Q: What does harmonic transition-state theory on r2SCAN+rVV10//rev-vdW-DF2 give for adsorbed CH3CH(CH3)OH → adsorbed CH3C(CH3)OH + adsorbed H on Ir(111) bearing 2.5 Me-amd ligands per nm² (1.61 nm² cell, Me-amd: N,N'-dimethylacetamidinate) (remark: the same calculation in rev-vdW-DF2 missed its lab check on clean surfaces' barriers; may be too fast, as any rise to the separated fragments isn't counted)?
A: The log10 of the forward rate constant in s⁻¹ (200 °C) is 3.9, the log10 of the forward rate constant in s⁻¹ (300 °C) is 5.3 and the log10 of the forward rate constant in s⁻¹ (400 °C) is 6.3.